{"formula": "(10-10) facet of LaCl3", "case": "top La atom (originally bonded to 8 Cl) carrying 1 dmae (the surface has 1 Cl fewer; dmae = 2-dimethylaminoethoxide), 1.96 nm² cell", "xc": "r2SCAN+rVV10", "atomic charge of La from Bader analysis [e]": 2.17, "sum of the Bader charges of the ligands [e]": -0.61, "outward relaxation of the La atom [Å]": 0.22, "smallest bond length linking the lanthanum atom to the surface [Å]": 2.91, "residual coordination number of the La atom to the surface": 7}